When the reaction O-H* + HfCl4 → O-HfCl3* + HCl (first ligand exchange) on hydroxylated m-HfO₂(001) (7.6 bridging OH nm⁻²) (1.06 nm² cell) is calculated with rev-vdW-DF2//r2SCAN+rVV10 (remark: r2SCAN+rVV10 missed its lab check on barriers; a higher saddle may lie on the way; a lower path may exist; the saddle covers only a later part of the step; the saddle covers only part of the step), the Eb,rev referenced to the adsorbed products is 0.64 eV.
We ran rev-vdW-DF2 on an adlayer of N(CH3)2 on Al-terminated NiAl(100) (1.0 nm² cell) (remark: not checked against measurements; a forced packing, past saturation) and found that its E_f/adsorbate (mean) at 7.0 per nm², gas references CH₄, NH₃ and H₂ is 1.80 eV.
When the aluminum-gold pair (Al_Si–Au_Si) in Si (in its lowest form at each charge) is calculated with DD-r2SCAN (remark: the spin is unsure), the (0/1-) charge transition level above the VBM is 0.59 eV, the pressure coefficient of the (0/-1) transition level relative to the valence band maximum is -4 meV/GPa and the pressure coefficient of the (0/-1) transition level relative to the conduction band, as depth below the CBM is -13 meV/GPa.
When a Zn atom (bonded to 4 O; 3.79 Å from the defect) at an O vacancy holding one H (charge +1; as H on metal; the missing O was bonded to 1 In, 1 Ga and 2 Zn; nearest metals Zn at 1.9 Å, Zn at 2.0 Å, Ga at 2.4 Å, In at 2.4 Å and Zn at 2.9 Å) in a-InGaZnO (In:Ga:Zn = 1:3:6) is calculated with DFT-r2SCAN (remark: not checked against measurements; a learned potential made the glass; without the cell's charged background, about 0.2 eV higher per unit of positive charge; with the core hole its sign may differ), the initial-state contribution to the Zn 1s binding energy shift from the average over Zn atoms in the defect-free film is 0.64 eV and the Zn 1s binding energy shift in the initial-state approximation, relative to the same atom without the defect is 0.39 eV.